[r²SCAN] amorphous iron-tantalum-tungsten (76 at.% Fe, 13 at.% Ta and 11 at.% W) (remark: a learned potential made the glass): harmonic heat capacity (100 K) = 0.169 J/(g K), harmonic heat capacity (150 K) = 0.221 J/(g K), harmonic heat capacity (200 K) = 0.248 J/(g K), harmonic heat capacity (250 K) = 0.262 J/(g K), harmonic heat capacity (300 K) = 0.270 J/(g K), harmonic heat capacity (400 K) = 0.279 J/(g K)
[r²SCAN+rVV10] non-crystalline Zr₁₃.₇Si₁₁Hf₈.₇O₆₆.₇ (remark: a learned potential made the glass): harmonic heat capacity (100 K) = 0.165 J/(g K), harmonic heat capacity (150 K) = 0.253 J/(g K), harmonic heat capacity (200 K) = 0.323 J/(g K), harmonic heat capacity (250 K) = 0.378 J/(g K), harmonic heat capacity (300 K) = 0.420 J/(g K), harmonic heat capacity (400 K) = 0.477 J/(g K)
[r²SCAN+rVV10] amorphous Si72Y18Al10 oxide (remark: a learned potential made the glass): harmonic heat capacity (100 K) = 0.244 J/(g K), harmonic heat capacity (150 K) = 0.376 J/(g K), harmonic heat capacity (200 K) = 0.486 J/(g K), harmonic heat capacity (250 K) = 0.576 J/(g K), harmonic heat capacity (300 K) = 0.651 J/(g K), harmonic heat capacity (400 K) = 0.762 J/(g K)
[r²SCAN+rVV10] amorphous Ge44Te32Se24 (remark: a learned potential made the glass): harmonic heat capacity (500 K) = 0.268 J/(g K), harmonic heat capacity (600 K) = 0.269 J/(g K)
[r²SCAN+rVV10] non-crystalline arsenic-antimony-tellurium-selenium (17 at.% As, 24 at.% Sb, 8 at.% Te and 51 at.% Se) (remark: a learned potential made the glass): harmonic heat capacity (500 K) = 0.266 J/(g K), harmonic heat capacity (600 K) = 0.267 J/(g K)
[r²SCAN+rVV10] amorphous Sn64Ga27Zn9 oxide (remark: a learned potential made the glass): harmonic heat capacity (100 K) = 0.167 J/(g K), harmonic heat capacity (150 K) = 0.251 J/(g K), harmonic heat capacity (200 K) = 0.317 J/(g K), harmonic heat capacity (250 K) = 0.367 J/(g K), harmonic heat capacity (300 K) = 0.404 J/(g K), harmonic heat capacity (400 K) = 0.451 J/(g K)
[r²SCAN+rVV10] amorphous Al49Si33B18 oxynitride with 39% N (remark: a learned potential made the glass): harmonic heat capacity (500 K) = 1.03 J/(g K), harmonic heat capacity (600 K) = 1.10 J/(g K)
[r²SCAN+rVV10] non-crystalline Hf₁₈.₁Ta₉.₂Zr₄.₅O₆₈.₂ (remark: a learned potential made the glass): harmonic heat capacity (500 K) = 0.346 J/(g K), harmonic heat capacity (600 K) = 0.358 J/(g K)
[r²SCAN+rVV10] amorphous Hf76Ti24 oxide (remark: a learned potential made the glass): harmonic heat capacity (100 K) = 0.127 J/(g K), harmonic heat capacity (150 K) = 0.193 J/(g K), harmonic heat capacity (200 K) = 0.245 J/(g K), harmonic heat capacity (250 K) = 0.284 J/(g K), harmonic heat capacity (300 K) = 0.313 J/(g K), harmonic heat capacity (400 K) = 0.350 J/(g K)
[r²SCAN+rVV10] amorphous Ge24Sn11Se38Te27 (remark: a learned potential made the glass): harmonic heat capacity (100 K) = 0.196 J/(g K), harmonic heat capacity (150 K) = 0.226 J/(g K), harmonic heat capacity (200 K) = 0.241 J/(g K), harmonic heat capacity (250 K) = 0.248 J/(g K), harmonic heat capacity (300 K) = 0.252 J/(g K), harmonic heat capacity (400 K) = 0.257 J/(g K)
[r²SCAN+rVV10] non-crystalline germanium-tellurium-selenium (45 at.% Ge, 50 at.% Te and 5 at.% Se) (remark: a learned potential made the glass): harmonic heat capacity (100 K) = 0.195 J/(g K), harmonic heat capacity (150 K) = 0.221 J/(g K), harmonic heat capacity (200 K) = 0.232 J/(g K), harmonic heat capacity (250 K) = 0.238 J/(g K), harmonic heat capacity (300 K) = 0.241 J/(g K), harmonic heat capacity (400 K) = 0.244 J/(g K)
[r²SCAN+rVV10] non-crystalline Ge₂As₃Sb₂Te₃ (remark: a learned potential made the glass): harmonic heat capacity (100 K) = 0.187 J/(g K), harmonic heat capacity (150 K) = 0.217 J/(g K), harmonic heat capacity (200 K) = 0.230 J/(g K), harmonic heat capacity (250 K) = 0.237 J/(g K), harmonic heat capacity (300 K) = 0.241 J/(g K), harmonic heat capacity (400 K) = 0.245 J/(g K)